Calculations on an As atom occupying a Sb lattice site in Cs2TlSb (Imm2) (1/9 substitution) with GGA-PBEsol yield a substitution energy of 0.14 eV.
Calculations on a Ge atom occupying an In lattice site in Sc3InO2 (Pmmn) (1/4 substitution) with BLYP (remark: doubtful: it includes the strain energy of another functional's geometry) yield a substitution energy of -0.25 eV.
With r²SCAN, we obtain for a Cl atom occupying a Se lattice site (site 1 of 9) in Hf5Se9Te (P3m1) (1/27 substitution) (remark: doubtful: it includes the strain energy of another functional's geometry) a substitution energy of -0.24 eV.
Calculations on Cu substituting for Pd (site 1 of 5) in MgVPd14 (P4/mmm) (1 in 28) with r²SCAN yield a substitution energy of 0.02 eV.
With MACE-MPA-0 (machine-learned potential), we obtain for an Y atom occupying a Ta lattice site in TaSn3SSe7 (P3m1) (1/4 substitution) (remark: doubtful: it includes the strain energy of another functional's geometry) a substitution energy of -3.14 eV.
Calculations on a B atom occupying an O lattice site in YCu6O8 (Fm-3m) (1/32 substitution) with HSE (remark: doubtful: it includes the strain energy of another functional's geometry) yield a substitution energy of -2.85 eV.
With LDA, we obtain for a Pd atom occupying a Pb lattice site (site 1 of 2) in Pb3O4 (Pbam) (1/12 substitution) (remark: doubtful: it includes the strain energy of another functional's geometry) a substitution energy of 1.47 eV.
Calculations on Sn substituting for Ga (next to 6 Cr, 4 Ga and 4 Mn) in Cr3MnGa2 (P4mm) (1 in 8) with HSE (remark: doubtful: it includes the strain energy of another functional's geometry) yield a substitution energy of 1.27 eV.